{"compound": "bare CoSi2(111), ending in a Si-Co-Si trilayer", "system": "surface Co atom (bonded to 7 Si, and to Si of the adsorbate; 0.5 Å below the adsorbate-free surface's top heavy atom) beside reacted SiH2(NEt2)2 (split into C8H21N2Si (on Co and Si) and H (on Co)), coverage 0.91 per nm²", "method": "RPBE ΔSCF on r²SCAN+rVV10 geometries", "remark": "its lab check passed, but had no case like this; other products may be lower", "Co 2p3/2 chemical shift referenced to the substrate's own Co 2p3/2 line [eV]": 0.30}
{"compound": "bare (0001)-oriented cobalt surface", "system": "surface Co atom (bonded to 9 Co, and to O of the adsorbate; 0.1 Å above the adsorbate-free surface's top heavy atom; one of 6 alike) beside reacted O2 (split into 2 × O (on Co)), θ = 1.19 nm⁻²", "method": "RPBE ΔSCF on r²SCAN+rVV10 geometries", "remark": "other products may be lower; about the mean of a spin-split line", "Co 2p3/2 chemical shift referenced to the substrate's own Co 2p3/2 line [eV]": 0.03}